Computed values

Calculations on NCCN adsorbed on Mo(110) with rev-vdW-DF2 yield a net Bader charge on the adsorbate of -2.30 e, a work function change on adsorption (one adsorbate per 1.12 nm²) of 0.06 eV and a highest harmonic wavenumber of the adsorbate of 1233 cm-1. Calculations on cyclo[CCHCHCHCH]/RuAl(100) adsorption system (Al-terminated surface) with rev-vdW-DF2 yield a net Bader charge on the adsorbate of -1.53 e, a work function change on adsorption (one adsorbate per 1.07 nm²) of 0.31 eV and a highest harmonic wavenumber of the adsorbate of 3117 cm-1. Calculations on Mo(C6H6)2 adsorption on OH- and H-covered Si(100)-2×1, one OH and one H per dimer, all OH on the same side of the row (adsorbed without dissociation, 0.85/nm²) with r2SCAN+rVV10 (remark: the gap nearly closes, so it's sensitive to the cell and method) yield a net Bader charge on the adsorbate of 0.07 e and a vacuum level shift on adsorption of -0.35 eV. With r2SCAN+rVV10, we obtain for N2O adsorbed at the bare (110) facet of NiAl (adsorbed without dissociation, 1.08/nm²) (remark: at best metastable, as a reacted form is lower in r2SCAN+rVV10) a net Bader charge on the adsorbate of -1.81 e and a work function change on adsorption of 0.37 eV. With r2SCAN+rVV10, we obtain for NiCp2 adsorbed on bare CoSi2(111), ending in a Si-Co-Si trilayer (adsorbed without dissociation, 0.91/nm²) (remark: partly dissociated, with a bond stretched by over 18%) a net Bader charge on the adsorbate of -0.45 e, a work function change on adsorption of -1.42 eV and a magnitude of the adsorbate's Hirshfeld spin moment of 0.00 μB. With rev-vdW-DF2, we obtain for CCHC(ads) on CO-precovered Rh(111) with a CO areal density of 4.0 × 10^14 cm⁻² (surface cell area 1.01 nm²) a net Bader charge on the adsorbate of -0.51 e, a work function change on adsorption of -0.46 eV and a highest harmonic wavenumber of the adsorbate of 3044 cm-1. Calculations on Nb(OEt)5 adsorbed on hydroxylated α-Al2O3(0001), with 15.3 bridging OH per nm² (adsorbed without dissociation, 0.73/nm²) with r2SCAN+rVV10 yield a net Bader charge on the adsorbate of -0.04 e and a vacuum level shift on adsorption of -0.08 eV. Calculations on Zr(NMe2)4 adsorbed on fluorinated β-Ga2O3(010), with 2.9 terminal F and 8.7 bridging F per nm² (adsorbed without dissociation, 0.73/nm²) with r2SCAN+rVV10 (remark: the surface is metastable, as it has a lower form; a bond of the surface opens) yield a net Bader charge on the adsorbate of 0.50 e and a vacuum level shift on adsorption of -1.82 eV. Calculations on Al(Me-amd) adsorbed on Ru(0001) (Me-amd: N,N'-dimethylacetamidinate) with rev-vdW-DF2 yield a net Bader charge on the adsorbate of 0.36 e, a work function change on adsorption (one adsorbate per 1.02 nm²) of -1.27 eV and a highest harmonic wavenumber of the adsorbate of 3038 cm-1. With r2SCAN+rVV10, we obtain for InMe3 adsorbed on fluorinated rutile TiO2(110), with 5.2 terminal F and 5.2 bridging F per nm² (adsorbed without dissociation, 0.87/nm²) (remark: partly dissociated, with a bond stretched by over 18%; the gap nearly closes, so it's sensitive to the cell and method; the surface is metastable, as it has a lower form; at best metastable, as a reacted form is lower in r2SCAN+rVV10) a net Bader charge on the adsorbate of 0.90 e, a vacuum level shift on adsorption of -1.74 eV and a magnitude of the adsorbate's Hirshfeld spin moment of 0.99 μB. Calculations on pyridine adsorbed on bare amorphous InGaZnO4 (adsorbed without dissociation, 0.86/nm²) with r2SCAN+rVV10 (remark: one small patch, and a learned potential made the glass) yield a net Bader charge on the adsorbate of 0.12 e and a vacuum level shift on adsorption of -1.37 eV. With rev-vdW-DF2, we obtain for Ni(NO) adsorbed on Si-terminated NiSi2(111) a net Bader charge on the adsorbate of -0.06 e, a work function change on adsorption (one adsorbate per 1.15 nm²) of -0.11 eV and a highest harmonic wavenumber of the adsorbate of 1783 cm-1.